Simulation summary

Within r2SCAN+rVV10, the etch step (*Ge)(*Si)Ge(OH)2 + H2O(g) + H2O(g) → (*Ge)Ge(OH)3 + *SiH + H2O(g) (H2O breaking the Ge-Si back bond, with a second H2O as the proton's relay; once the site has reacted with 1 H2O) on (2×1)-reconstructed Si₀.₅Ge₀.₅(100) surface with each dimer atom terminated by one hydrogen atom (at the Ge that starts bonded to O at 1.79, O at 1.80, Si at 2.40 and Ge at 2.44 Å, whose 2.40 Å bond breaks, 1.22 nm² cell) (remark: one random arrangement of the alloy) is found to have a Ge-O distance at the transition state (a bond that the reaction forms) of 1.86 Å, a O-H distance at the transition state (a bond that the reaction forms) of 1.05 Å, a Si-H distance at the transition state (a bond that the reaction forms) of 1.85 Å, a O-H distance at the transition state (a bond that the reaction breaks, shorter of two) of 1.20 Å, a O-H distance at the transition state (a bond that the reaction breaks, longer of two) of 1.46 Å and a Ge-Si distance at the transition state (a bond that the reaction breaks) of 3.74 Å.